First-principles data

r2SCAN ΔSCF on HSE06 geometries run on amorphous SiO2 with an amorphous Al2O3 overlayer, O atom (bonded to 1 Si at 1.60 Å and 1 Al at 1.71 Å with an angle of 119°; 3.6 Å from the defect's centre; 1.1 Å into the amorphous SiO2 from the interface) at interstitial H (charge -1; 1.5 Å into the amorphous Al2O3 from the interface) in a stack (remark: atoms' shifts narrowly missed their lab check; one small model of the interface; includes this model's interface dipole) finished: O 1s core-level shift with respect to the mean binding energy in the interior of a-Al2O3 without the defect = -0.67 eV
ωB97M-V//r2SCAN+rVV10 run on fluorinated α-Al2O3(0001), with 10.2 F per nm², ligand transfer F* + TiCl4 → Cl* + TiFCl3, which hands Cl to a top Al atom (originally bonded to 2 O and 2 F), 1.37 nm² cell (remark: not checked against measurements; the starting site has a lower form) finished: reactant adsorption energy before reaction (negative means binding) = -0.85 eV, net reaction energy including product desorption, relative to the separated reactants = -0.07 eV, reaction energy to the adsorbed products, referenced to the separated reactants, excluding desorption = -1.03 eV, energy to desorb the gaseous product = 0.96 eV
HISS run on (N2)_i in amorphous In–Ga–Zn–O (In:Ga:Zn = 1:4:1), site next to a void, relaxing at q = 0 to an N2 molecule with one N–Zn bond of 2.44 Å and no metal bond on the other N, Fermi level at the CBM, referenced to gas-phase N2 (remark: a learned potential made the glass; not checked against measurements; without dispersion; one site in one model) finished: E_f (q = 0) = 1.00 eV
r2SCAN+rVV10 run on clean TiN (100) facet, (2,4-dimethylpentadienyl)(ethylcyclopentadienyl)ruthenium adsorbed on a full inhibitor layer of ethanol (bound by EtOH → C2H5O* + ½ H2; 6.7 per nm²), slab cell with a surface area of 1.78 nm² (remark: not checked against measurements) finished: adsorption energy for molecular (undissociated) adsorption, negative if favorable = -0.55 eV
r2SCAN+rVV10 run on SiO2 on Si(001), Si dangling bond (backed by three Si, a model of the Pb1 centre) near the interface, 0.6 Å into the Si from interface 2, total charge 0, reaction: Si-H + HCl → Si-Cl + H2 (remark: one path at one site in one model; not checked against measurements) finished: forward barrier height = 1.02 eV, barrier height for the reverse reaction = 1.65 eV, energy difference between final and initial states, E_f − Ei = -0.64 eV
ωB97M-V without VV10//ωB97X-D3(BJ) run on gaseous SnHCl, name: chlorohydridotin finished: permanent dipole moment (PDM) = 2.70 D
rev-vdW-DF2 run on HMe-amd adsorbed on Ni-terminated δ-Ni2Si(100) (axes b < a < c), HMe-amd: N,N'-dimethylacetamidine finished: ΔZPE of adsorption = 0.08 eV, q_Bader(ads) = 0.08 e, work-function difference between the surface with and without the adsorbate, one adsorbate per 1.05 nm² = -1.52 eV, highest-frequency harmonic mode of the adsorbate = 3232 cm^-1
DFT-r2SCAN run on Ru at the Cu(111)/α-Al2O3(0001) coincidence interface with Al-terminated α-Al2O3, solute on an Cu site, 1.4 Å from the interface, 0.72 nm²/solute, 13:4 matched surface cells, rotated 13.9°, Al2O3 strained by -4.2%/-4.2% (remark: not checked against measurements; an idealized interface, with no sites tried inside the Al2O3; the cell's two interfaces act on each other across the thin layer) finished: solute segregation energy, referenced to a substitutional site in bulk Cu (negative values favour segregation) = -0.08 eV
PBE0-D3(BJ)/SMD//B3LYP-D4 with 12 explicit outer waters run on reaction of [Hf(OH)2(H2O)6]²⁺ with C5H8O2 in water to give [Hf(C5H7O2)(OH)(H2O)4]²⁺ and 3 H2O, ligand, in any protonation state: acetylacetonate (remark: not checked against measurements, and ωB97M-V/SMD's mean absolute error on binding constants is 1.8 log units) finished: decadic logarithm of Keq at 25 °C = 12.5
DFT-r2SCAN run on amorphous mixed oxide of indium, gallium and zinc in the atomic proportions 1:1:4, interstitial H (charge 0; as H on metal; nearest metals Zn at 1.8 Å, Zn at 2.0 Å, In at 2.4 Å, Zn at 2.6 Å and In at 3.0 Å) (remark: not checked against measurements; a learned potential made the glass; the structure isn't a minimum in HSE06; this form is never the stable one in HSE06) finished: rms width of the whole ESR spectrum from In, Ga and H hyperfine coupling = 12.2 mT, standard deviation of the full EPR spectrum due to In, Ga and H hyperfine splittings excluding the largest-contributing nucleus = 6.3 mT, spin PR (fraction of the ~160-atom supercell) = 0.054
ωB97X-D3(BJ) run on gas-phase ligand-exchange reaction CuI + BH3 → CuH + BH2I finished: ΔS of reaction at 1 bar and 298 K = 6.2 J/(mol K), ΣZPE(products) − ΣZPE(reactants) = -6.0 kJ mol⁻¹
HSE06 on r2SCAN geometries run on amorphous mixed oxide of indium, gallium and zinc in the atomic proportions 3:1:2, In atom (bonded to 5 O; to 4 O without the defect; 2.48 Å from the defect) at interstitial H (charge -1; as a hydroxyl; nearest metals In at 2.4 Å, In at 2.5 Å, Ga at 2.6 Å, Zn at 2.7 Å and Zn at 2.8 Å) (remark: such values missed their lab check, which had only other elements; a learned potential made the glass; metals trap two of the electrons, and in HSE06 such forms are almost never as stable as charge +1) finished: ¹¹⁵In nuclear quadrupole coupling constant (C_Q) = 342 MHz